| Crystal | Space group | Method | Result |
|---|---|---|---|
| Ca2HgTe4O10Cl2 | P-1 | r²SCAN | electrons per atom (filled shells, Hg 5d) 9.9; band centre from the valence band top (filled shells, Hg 5d) -4.77 eV; electrons per atom (filled shells, Te 5s) 1.4; band centre from the valence band top (filled shells, Te 5s) -8.16 eV; electrons per atom (filled shells, Te 5p) 1.9; band centre from the valence band top (filled shells, Te 5p) -4.09 eV |
| monoclinic Zr3TiCo3 | C2/m | r²SCAN | shear modulus 39.5 GPa; Young's modulus 108 GPa; Poisson ratio 0.36; density 7.20 g/cm³; hydrostatic bulk modulus 131 GPa; universal anisotropy index 0.77 |
| orthorhombic Sr6Pt(CN2)2N3 | P2_12_12 | r²SCAN shifted to the HSE06 gap | refractive index at 589 nm (along a) 3.27; refractive index at 589 nm (along b) 2.35; refractive index at 589 nm (along c) 2.28 |
| orthorhombic FePt5 | Cmmm | r²SCAN | log moment slope with log volume 0.46; hydrostatic bulk modulus 253 GPa |